Task: estimate the HSE06-D3(BJ)//r2SCAN+rVV10 result for the reaction N-H* + MoOF4 → N-MoOF3* + HF at a full inhibitor layer of acetic acid (bound by AcOH + NH2* → C2H3O2* + NH3; 4.3 per nm²) on a-Si₃N₄ with 4.3 NH₂/nm² and 4.3 NH/nm² (A = 1.16 nm² per cell) (remark: not checked against measurements; a structure isn't fully relaxed; from a constrained structure, not a true saddle; its edge-sharing tetrahedra may be unusually reactive; one patch of a glass that a learned potential made; the slab has a lower form).
Answer: apparent barrier (transition state vs. separated reactants) 0.16 eV, activation barrier relative to the adsorbed state 1.38 eV and inhibitor-induced shift in transition-state energy (inhibited minus uninhibited surface, each at its best site) 1.02 eV

Q: What does optB88-vdW//r2SCAN+rVV10 give for the reaction Ru(tmm)(CO)3 → Ru(tmm)(CO)2* + CO* (Ru(tmm)(CO)3 = tricarbonyl(trimethylenemethane)ruthenium) at a full inhibitor layer of aniline (bound by aniline → C6H6N* + ½ H2; 5.4 per nm²) on pristine Cu(111) (A = 1.48 nm² per cell) (remark: not checked against measurements; a higher saddle may lie on the way; a surface atom is drawn up, over an unknown barrier; an unconfirmed saddle)?
A: The apparent barrier (transition state vs. separated reactants) is 1.57 eV, the activation barrier relative to the adsorbed state is 2.04 eV and the inhibitor-induced shift in transition-state energy (inhibited minus uninhibited surface, each at its best site) is 1.61 eV.

Q: What does r2SCAN on r2SCAN+rVV10 geometries give for the reaction Si-O + NH3 → Si-NH2 + H-O of one molecule with one Si-O bond in glassy Si₂N₂O (a single typical 1.61 Å bond between the attacked Si (bound to 1 O, 3 N) and the leaving O (bound to 2 Si, bond angle 163°)) (remark: barely checked against measurements; a learned potential made the glass; probably about 0.2 eV too low, to judge by coupled cluster on molecules; the highest of 2 saddles; a higher saddle may lie on the way)?
A: The TS energy (relative to the isolated molecule and bare glass) is 3.27 eV.

Q: What does r2SCAN+rVV10 give for the reaction Hf(MeCp)2Me(OMe) → Hf(MeCp)2(OMe)* + Me* (Hf(MeCp)2Me(OMe) = methoxo(methyl)bis(methylcyclopentadienyl)hafnium) at a full inhibitor layer of acetic acid (bound by AcOH → C2H3O2* + ½ H2; 7.6 per nm²) on pristine Ru(0001) (A = 1.57 nm² per cell) (remark: not checked against measurements; a surface atom is drawn up, over an unknown barrier; from a constrained structure, not a true saddle)?
A: The apparent barrier (transition state vs. separated reactants) is 4.87 eV, the activation barrier relative to the adsorbed state is 5.48 eV and the inhibitor-induced shift in transition-state energy (inhibited minus uninhibited surface, each at its best site) is 6.58 eV.

Q: What does optB88-vdW//r2SCAN+rVV10 give for the reaction O-[C3H9Si]* + Ru(acac)2(CO)2 → O-Ru(acac)(CO)2* + [C3H9Si]acac (Ru(acac)2(CO)2 = bis(acetylacetonato)dicarbonylruthenium) at a full inhibitor layer of (dimethylamino)trimethylsilane (bound by SiMe3(NMe2) + H* → SiC3H9* + C2H7N; 2.8 per nm²) on amorphous SiO2 with 4.1 OH per nm² (1.45 nm² cell) (remark: not checked against measurements; from a constrained structure, not a true saddle; one patch of a glass that a learned potential made; the slab has a lower form)?
A: The apparent barrier (transition state vs. separated reactants) is 2.84 eV and the activation barrier relative to the adsorbed state is 4.00 eV.

Q: What does optB88-vdW//r2SCAN+rVV10 give for the reaction Ru(dmpd)2 → C14H21Ru* + H* (by C-H scission; Ru(dmpd)2 = bis(2,4-dimethylpentadienyl)ruthenium) on pristine W(110) (A = 1.13 nm² per cell) (remark: r2SCAN+rVV10 missed its lab check on barriers; crowded by its periodic images)?
A: The apparent barrier (transition state vs. separated reactants) is -3.65 eV.

Task: estimate the r2SCAN+rVV10 result for the reaction HfCl4 → HfCl3* + Cl* at a full inhibitor layer of butanethiol (bound by BuSH → C4H9S* + ½ H2; 6.1 per nm²) on pristine Co(0001) (A = 1.47 nm² per cell) (remark: not checked against measurements; an inhibitor lifts off the surface, over an unknown barrier; from a constrained structure, not a true saddle; includes a rearrangement of the surface).
Answer: apparent barrier (transition state vs. separated reactants) 1.92 eV, activation barrier relative to the adsorbed state 2.23 eV and inhibitor-induced shift in transition-state energy (inhibited minus uninhibited surface, each at its best site) 3.99 eV

Task: estimate the r2SCAN+rVV10 result for the reaction O-H* + MoO2Cl2 → O-MoO2Cl* + HCl at a full inhibitor layer of ethanol (bound by EtOH + OH* → C2H5O* + H2O; 4.7 per nm²), less one molecule per cell, on amorphous Ta2O5 with 4.7 OH per nm² (1.27 nm² cell) (remark: not checked against measurements; from a constrained structure, not a true saddle; one patch of a glass that a learned potential made; the products lie above the transition state; the slab has a lower form).
Answer: apparent barrier (transition state vs. separated reactants) -0.74 eV and inhibitor-induced shift in transition-state energy (inhibited minus uninhibited surface, each at its best site) 0.51 eV